## fragmentation of surface-bound SiCl2N(CH3)2 into N(CH3)2 and SiCl2 adsorbates on NiSi(010) (Ni and Si in the terminating layer, unit cell edges b < a < c)
RPBE//rev-vdW-DF2 results
remark: not checked against measurements
ΔE_rxn (species adsorbed separately): -0.30 eV

## decomposition of adsorbed CHCCO to adsorbed CHC and adsorbed CO on the Rh(100) surface
rev-vdW-DF2 results
remark: not checked against measurements
ΔE_rxn (species adsorbed separately): -0.96 eV